Calculated properties

Task: estimate the DD-PBE0 on HSE06 geometries result for B_{Si} in low quartz (O2Si) (charge 0, spin 1/2, about C1 symmetry, nucleus: O with 2 Si at 1.60 to 1.62 Å, 2.59 Å from the atom with the most spin).
Answer: isotropic ¹⁷O hyperfine coupling a -4.47 MHz, axial ¹⁷O hyperfine coupling b (A∥ = a + 2b) -6.73 MHz, quadrupole coupling eQVzz/h of ¹⁷O -5.56 MHz and net spin on the atom (in its Voronoi cell) 0.032 electrons

Task: estimate the HSE06 result for a vacancy of N next to a vacancy of Si in Si2N2O (Cmc21) (charge +1, spin 1, about C1 symmetry, nucleus: O with 2 Si at 1.61 to 1.65 Å, 6.53 Å from the atom with the most spin).
Answer: isotropic ¹⁷O hyperfine coupling a -7.67 MHz, axial ¹⁷O hyperfine coupling b (A∥ = a + 2b) -1.55 MHz, quadrupole coupling eQVzz/h of ¹⁷O -5.76 MHz, field-gradient asymmetry η 0.06, net spin on the atom (in its Voronoi cell) 0.017 electrons and net s spin on the atom (in its PAW sphere) 0.002 electrons

Q: What does PBEsol on HSE06 geometries give for O_{i} in ordered Hf0.5Zr0.5O2 (Pc, monoclinic) (polar orthorhombic phase, Hf and Zr in alternate (001) planes, charge +1, spin 1/2, about C1 symmetry, nucleus: O with 1 O at 1.31 Å, 1 Hf at 2.14 Å and 1 Zr at 2.21 Å, part of the defect and with the most spin) (remark: this charge is never the stable one)?
A: The isotropic ¹⁷O hyperfine coupling a is -18.4 MHz, the axial ¹⁷O hyperfine coupling b (A∥ = a + 2b) is -70.0 MHz and the net spin on the atom (in its Voronoi cell) is 0.396 electrons.

Task: estimate the DD-PBE0 on HSE06 geometries result for interstitial Co in monoclinic HfO2 (P21/c) (charge 0, spin 1/2, about C1 symmetry, nucleus: O with 4 Hf at 2.10 to 2.29 Å, 2.89 Å from the atom with the most spin).
Answer: isotropic ¹⁷O hyperfine coupling a 10.9 MHz, axial ¹⁷O hyperfine coupling b (A∥ = a + 2b) 4.55 MHz, quadrupole coupling eQVzz/h of ¹⁷O 0.76 MHz and net spin on the atom (in its Voronoi cell) -0.053 electrons

Task: estimate the DD-PBE0 on HSE06 geometries result for Fe_{Sn} in rutile O2Sn (charge -1, spin 5/2, about D2h symmetry, nucleus: O with 2 Sn at 2.04 Å and 1 Fe at 2.05 Å, 2.05 Å from the atom with the most spin, mean of 2 alike).
Answer: isotropic ¹⁷O hyperfine coupling a -13.9 MHz, axial ¹⁷O hyperfine coupling b (A∥ = a + 2b) -2.12 MHz, quadrupole coupling eQVzz/h of ¹⁷O 6.10 MHz and net spin on the atom (in its Voronoi cell) 0.085 electrons

Q: What does PBEsol on HSE06 geometries give for Al on Ga's site next to a vacancy of Ga in β-Ga2O3 (C2/m) (charge -1, spin 1, on the Ga site with 4 O at a mean 1.84 Å and the Ga site with 4 O at a mean 1.84 Å, about C2h symmetry, nucleus: O with 4 Ga at 1.88 to 2.10 Å, 2.73 Å from the atom with the most spin, mean of 4 alike)?
A: The isotropic ¹⁷O hyperfine coupling a is -1.15 MHz, the axial ¹⁷O hyperfine coupling b (A∥ = a + 2b) is -3.62 MHz, the quadrupole coupling eQVzz/h of ¹⁷O is -2.15 MHz and the net spin on the atom (in its Voronoi cell) is 0.042 electrons.

Task: estimate the r2SCAN on HSE06 geometries result for C_{O} in OZn (charge -1, spin 1/2, about C1 symmetry, nucleus: O with 4 Zn at 1.95 to 2.03 Å, 3.24 Å from the atom with the most spin, mean of 2 alike) (remark: in a test radical the isotropic part was over 25% off the all-electron value).
Answer: isotropic ¹⁷O hyperfine coupling a -13.5 MHz and axial ¹⁷O hyperfine coupling b (A∥ = a + 2b) -4.12 MHz

Task: estimate the DD-PBE0 on HSE06 geometries result for Ge_{Zr} in baddeleyite (O2Zr) (charge -1, spin 1/2, about C1 symmetry, nucleus: O with 1 Ge at 1.87 Å and 2 Zr at 2.11 to 2.12 Å, 1.87 Å from the atom with the most spin) (remark: this charge is never the stable one).
Answer: isotropic ¹⁷O hyperfine coupling a -21.2 MHz, axial ¹⁷O hyperfine coupling b (A∥ = a + 2b) -10.1 MHz, quadrupole coupling eQVzz/h of ¹⁷O -3.16 MHz and net spin on the atom (in its Voronoi cell) 0.059 electrons